scalar-relativistic r2SCAN run on isolated Ar⁰–Ga⁰ atom pair, lowest state found, referenced to the free atoms (remark: not checked against measurements) finished: E_int at R = 0.2 Å = 10438.7 eV, E_int at R = 0.25 Å = 6421.8 eV, E_int at R = 0.3 Å = 4138.4 eV, E_int at R = 0.35 Å = 2803.5 eV, E_int at R = 0.4 Å = 1989.2 eV, E_int at R = 0.45 Å = 1462.9 eV